First-principles data

Formula  Symmetry  System  Method  Remark  Result
GaGe2SbTe5  P3m1, No. 156  -  vdW-DF2  doubtful: it includes the strain energy of another functional's geometry  formation energy 0.01 eV per atom
10H-ZnS  -  -0.8% biaxial strain in the (0001) plane  Stillinger-Weber (force field)  -  energy relative to the unstrained cell 0.873 meV/atom; mean in-plane stress, positive in tension -0.929 GPa